BN (F-43m), Zn on B's site, charge +1, spin 1, about C3v symmetry, nucleus: B with 4 N at 1.52 to 1.57 Å, 1.52 Å from the atom with the most spin, mean of 3 alike; r2SCAN on HSE06 geometries; quadrupole coupling eQVzz/h of ¹¹B: -0.29 MHz; net spin on the atom (in its Voronoi cell): -0.004 electrons